Calculated properties

According to HSE06, Mn₂N (space group Pnnm) has a max. atomic spin moment ms of 2.941 μB. Experiment gives Mn2N (orthorhombic, Pbcn) an ordered moment of 1.6 μB (for Mn, 120 K).
According to LDA, Hf4AgHgN2 (space group P-3m1) (2 + 2 superlattice) has a DOS within ~0.4 eV of EF of 0.450 states/eV per atom.
At the PBEsol level, Cr₂Co (space group Fd3̄m) shows a volume per atom of 11.1 Å3/atom.
According to r2SCAN+rVV10, rock-salt PbSe (space group Fm-3m) has a Hill shear modulus of 30.54 GPa, a Hill-averaged Young's modulus of 77.17 GPa, an elastic constant C11 of 138.4 GPa, an elastic constant C12 of 12.34 GPa, an elastic constant C44 of 17.92 GPa and a ν (Hill average) of 0.263. Measurements on it find a shear modulus of 25.4 GPa, a Young's modulus of 66.9 GPa (clausthalite), a C11 of 124 GPa (300 K), a C12 of 19.7 GPa (rock salt, 77.4 K), a C44 of 16.42 GPa (rock salt, 195.8 K) and a Poisson's ratio of 0.29 (rock salt, ultrasonic sound velocity).